Calculated properties

Within ωB97M-V//ωB97X-D3(BJ), the gas-phase formation of GaClF$_2$ and SnCl$_3$F from GaF$_3$ and SnCl$_4$ via ligand exchange (remark: not checked against measurements) is found to have an enthalpy change of the reaction at 298 K of -4.0 kJ/mol, a molar Gibbs energy change on reaction at 100 °C and a pressure of 1 bar of -12.4 kJ/mol, a molar Gibbs energy change on reaction at 200 °C and a pressure of 1 bar of -14.8 kJ/mol, a molar Gibbs energy change on reaction at 300 °C and a pressure of 1 bar of -17.2 kJ/mol and a molar Gibbs energy change on reaction at 400 °C and a pressure of 1 bar of -19.6 kJ/mol. Within PW6B95-D3(BJ)//ωB97X-D3(BJ), the ligand-exchange channel leading from SiH(CH$_3$)$_2$(N(CH$_3$)$_2$) + SiH$_4$ to SiH$_2$(CH$_3$)(N(CH$_3$)$_2$) + SiH$_3$CH$_3$ in the gas phase (remark: not checked against measurements) is found to have an enthalpy change of the reaction at 298 K of 5.4 kJ/mol. Within CCSD(T)//ωB97X-D3(BJ), Ti(OH)Br$_3$ + H$_2$O → Ti(OH)$_2$Br$_2$ + HBr (gas-phase protonolysis) (remark: the same calculation in ωB97M-V missed its lab check on transition metals' reaction enthalpies) is found to have an enthalpy change of the reaction at 298 K of 18.8 kJ/mol. the gas-phase ligand exchange PtF6 + BCl3 → PtClF5 + BCl2F was studied in PW6B95-D3(BJ)//ωB97X-D3(BJ) (remark: not checked against measurements; strong spin-orbit coupling is left out), where its enthalpy change of the reaction at 298 K equals -145.7 kJ/mol. Within r2SCAN-D4//ωB97X-D3(BJ), the gas-phase ligand exchange NiCp(NO) + AlH3 → NiH(NO) + AlH2Cp (remark: not checked against measurements; spin-contaminated) is found to have an enthalpy change of the reaction at 298 K of 154.6 kJ/mol. Within ωB97M-V//ωB97X-D3(BJ), the gas-phase ligand exchange MoHCp(CO)3 + SiH2Cl2 → MoCpCl(CO)3 + SiH3Cl (remark: not checked against measurements) is found to have an enthalpy change of the reaction at 298 K of 54.8 kJ/mol, a molar Gibbs energy change on reaction at 100 °C and a pressure of 1 bar of 57.3 kJ/mol, a molar Gibbs energy change on reaction at 200 °C and a pressure of 1 bar of 58.1 kJ/mol, a molar Gibbs energy change on reaction at 300 °C and a pressure of 1 bar of 58.9 kJ/mol and a molar Gibbs energy change on reaction at 400 °C and a pressure of 1 bar of 59.7 kJ/mol. Within r2SCAN-D4//ωB97X-D3(BJ), the gas-phase ligand exchange V(N(CH3)2)4 + AlCl3 → V(N(CH3)2)3Cl + Al(N(CH3)2)Cl2 (remark: not checked against measurements) is found to have an enthalpy change of the reaction at 298 K of -29.0 kJ/mol. Within PBE0-D3(BJ)//ωB97X-D3(BJ), the homogeneous gas reaction CrO$_2$Cl$_2$ + NH$_3$ → Cr(NH$_2$O)(OH)Cl$_2$ (addition route) (remark: not checked against measurements) is found to have an enthalpy change of the reaction at 298 K of -90.3 kJ/mol. the gas-phase formation of SnH$_2$ and BH$_2$Cl from SnHCl and BH$_3$ via ligand exchange was studied in CCSD(T)//ωB97X-D3(BJ) (remark: not checked against measurements), where its enthalpy change of the reaction at 298 K equals 36.9 kJ/mol. the gas-phase formation of TiH$_3$F and AlH$_2$F from TiH$_2$F$_2$ and AlH$_3$ via ligand exchange was studied in ωB97M-V//ωB97X-D3(BJ) (remark: not checked against measurements), where its enthalpy change of the reaction at 298 K equals 42.2 kJ/mol, its molar Gibbs energy change on reaction at 100 °C and a pressure of 1 bar equals 39.0 kJ/mol, its molar Gibbs energy change on reaction at 200 °C and a pressure of 1 bar equals 38.1 kJ/mol, its molar Gibbs energy change on reaction at 300 °C and a pressure of 1 bar equals 37.2 kJ/mol and its molar Gibbs energy change on reaction at 400 °C and a pressure of 1 bar equals 36.3 kJ/mol. the gas-phase abstraction Ru(PhEt)(chd) + F → Ru(cyclo[CH2CHCHCHCHCH])(PhEt) + HF (PhEt: ethylbenzene, chd: 1,3-cyclohexadiene) was studied in PBE0-D3(BJ)//ωB97X-D3(BJ) (remark: the same calculation in ωB97M-V missed its lab check on transition metals' reaction enthalpies), where its enthalpy change of the reaction at 298 K equals -200.5 kJ/mol. the gas-phase ligand exchange Pt(CH3)3Cp + GeH4 → PtH(CH3)2Cp + GeH3CH3 was studied in PW6B95-D3(BJ)//ωB97X-D3(BJ) (remark: not checked against measurements), where its enthalpy change of the reaction at 298 K equals -40.0 kJ/mol. Within r2SCAN-D4//ωB97X-D3(BJ), the formation of Co(C$_2$H$_5$)Cl$_2$I from CoCl$_2$ and CH$_3$CH$_2$I by gas-phase oxidative addition (remark: the same calculation in ωB97M-V missed its lab check on transition metals' reaction enthalpies; spin-contaminated; a ground state's spin is unsure) is found to have an enthalpy change of the reaction at 298 K of 20.7 kJ/mol. the gas-phase protolysis YCl3 + N2H4 → Y(NH2NH)Cl2 + HCl was studied in r2SCAN-D4//ωB97X-D3(BJ) (remark: the same calculation in ωB97M-V missed its lab check on transition metals' reaction enthalpies), where its enthalpy change of the reaction at 298 K equals 45.6 kJ/mol. the formation of PtH(CH$_3$O)(CH$_3$)$_2$(CO) from Pt(CH$_3$)$_2$(CO) and CH$_3$OH by gas-phase oxidative addition was studied in CCSD(T)//ωB97X-D3(BJ) (remark: the same calculation in ωB97M-V missed its lab check on transition metals' reaction enthalpies; a species has a lower, rearranged form; the path may end in a higher isomer of the product), where its enthalpy change of the reaction at 298 K equals 34.3 kJ/mol. Within CCSD(T)//ωB97X-D3(BJ), the gas-phase abstraction reaction of Nb(CH$_3$)$_3$Cl$_2$ with CH$_3$ to give Nb(CH$_2$)(CH$_3$)$_2$Cl$_2$ and CH$_4$ (remark: the same calculation in ωB97M-V missed its lab check on transition metals' reaction enthalpies; a species has a lower, rearranged form) is found to have an enthalpy change of the reaction at 298 K of -30.0 kJ/mol. the formation of Ir(CH$_2$CHCH$_2$)(C$_2$H$_5$)I(CO)$_3$ from Ir(CH$_2$CHCH$_2$)(CO)$_3$ and CH$_3$CH$_2$I by gas-phase oxidative addition was studied in ωB97M-V//ωB97X-D3(BJ) (remark: this method missed its lab check on transition metals' reaction enthalpies), where its enthalpy change of the reaction at 298 K equals -50.0 kJ/mol, its molar Gibbs energy change on reaction at 100 °C and a pressure of 1 bar equals 14.2 kJ/mol, its molar Gibbs energy change on reaction at 200 °C and a pressure of 1 bar equals 32.4 kJ/mol, its molar Gibbs energy change on reaction at 300 °C and a pressure of 1 bar equals 50.6 kJ/mol and its molar Gibbs energy change on reaction at 400 °C and a pressure of 1 bar equals 68.8 kJ/mol. WCl$_4$F$_2$ + HF → WCl$_3$F$_3$ + HCl (gas-phase protonolysis) was studied in r2SCAN-D4//ωB97X-D3(BJ) (remark: the same calculation in ωB97M-V missed its lab check on transition metals' reaction enthalpies), where its enthalpy change of the reaction at 298 K equals -34.2 kJ/mol. the gas-phase protolysis MoOCl2I2 + HI → MoOClI3 + HCl was studied in r2SCAN-D4//ωB97X-D3(BJ) (remark: the same calculation in ωB97M-V missed its lab check on transition metals' reaction enthalpies), where its enthalpy change of the reaction at 298 K equals -3.1 kJ/mol. Within PBE0-D3(BJ)//ωB97X-D3(BJ), GeHF$_3$ + HF → GeF$_4$ + H$_2$ (gas-phase protonolysis) is found to have an enthalpy change of the reaction at 298 K of -27.0 kJ/mol. Within ωB97M-V//ωB97X-D3(BJ), the gas-phase oxidative addition TaHCp2 + CH3OH → TaH2(CH3O)Cp2 (remark: this method missed its lab check on transition metals' reaction enthalpies; strong spin-orbit coupling is left out; the path may end in a higher isomer of the product) is found to have an enthalpy change of the reaction at 298 K of -135.7 kJ/mol, a molar Gibbs energy change on reaction at 100 °C and a pressure of 1 bar of -68.3 kJ/mol, a molar Gibbs energy change on reaction at 200 °C and a pressure of 1 bar of -50.0 kJ/mol, a molar Gibbs energy change on reaction at 300 °C and a pressure of 1 bar of -31.8 kJ/mol and a molar Gibbs energy change on reaction at 400 °C and a pressure of 1 bar of -13.6 kJ/mol. Within CCSD(T)//ωB97X-D3(BJ), GeH$_2$(OH)$_2$ + H$_2$O → GeH(OH)$_3$ + H$_2$ (gas-phase protonolysis) is found to have an enthalpy change of the reaction at 298 K of -41.4 kJ/mol. the gas-phase reaction Cu[MeC(NMe)2] + OH → Cu(CH$_3$NC(CH$_2$)NCH$_3$) + H$_2$O (Me-amd: N,N'-dimethylacetamidinate) was studied in ωB97M-V//ωB97X-D3(BJ) (remark: this method missed its lab check on transition metals' reaction enthalpies), where its enthalpy change of the reaction at 298 K equals -85.0 kJ/mol, its molar Gibbs energy change on reaction at 100 °C and a pressure of 1 bar equals -85.2 kJ/mol, its molar Gibbs energy change on reaction at 200 °C and a pressure of 1 bar equals -85.6 kJ/mol, its molar Gibbs energy change on reaction at 300 °C and a pressure of 1 bar equals -86.2 kJ/mol and its molar Gibbs energy change on reaction at 400 °C and a pressure of 1 bar equals -86.8 kJ/mol. Within PBE0-D3(BJ)//ωB97X-D3(BJ), the gas-phase abstraction Ru(Me-amd)2(CO)2 + OH → Ru(CH3NC(CH3)NCH2)(Me-amd)(CO)2 + H2O (Me-amd: N,N'-dimethylacetamidinate) (remark: the same calculation in ωB97M-V missed its lab check on transition metals' reaction enthalpies) is found to have an enthalpy change of the reaction at 298 K of -139.2 kJ/mol.